Calculated properties

Within r2SCAN+rVV10, tetragonal Zn15RhTe16 in I-42m, #121 is found to have a formation energy from the elements of -0.5 eV/atom. Within DFT (r2SCAN), monoclinic Hf6Ti6CuC4N6 in Pm, #6 is found to have a formation energy from the elements of -1.3 eV/atom. rhombohedral Li9N2Br3 in R-3c, #167 was studied in DFT (r2SCAN), where its formation energy from the elements equals -0.9 eV/atom. Within DFT (LDA), trigonal V4Pd2C3 in P-3m1, #164 is found to have a formation energy from the elements of -0.5 eV/atom.